DFT results

At the MS0 level, Ta2NbC2Si (I4mm) shows a calculated energy band gap of 0.00 eV.
At the PBEsol+SOC level, Ca2FeWO6 (Fm-3m) shows a calculated energy band gap of 0.00 eV.
According to DD-r2SCANH, monoclinic CdCl4K2 (#12) has a calculated energy band gap of 7.02 eV.
According to sX-LDA, tetragonal Ag2GeHgS4 (#121) has a calculated energy band gap of 1.07 eV.
According to HSE03, Cd3Zn5O8 (P3m1) (on the lattice of Mg3Zn5O8) has a calculated energy band gap of 0.88 eV.
At the LDA level, MoSn2Se6 (C2/m) shows a calculated energy band gap of 0.00 eV.
According to HSE06, CsAlO2 (I-42d) (on the lattice of RbAlO2) has a calculated energy band gap of 6.79 eV.
According to HSE06, orthorhombic Ag5Si (#38) has a calculated energy band gap of 0.00 eV.
According to DD-r2SCANH, monoclinic ordered In0.5Ga0.5S0.5Te0.5 (#6) has a calculated energy band gap of 1.34 eV.
According to LDA, orthorhombic Ag2GeHgSe2Te2 (#42) (+1.5% uniaxial strain along [100]) has a calculated energy band gap of 0.00 eV.
According to HSE06+D3(BJ), monoclinic NbSe4Ti (#10) (-2% biaxial strain in the (001) plane) has a calculated energy band gap of 0.00 eV.
According to WC, Zr3ScAu4 (I4mm) has a calculated energy band gap of 0.00 eV.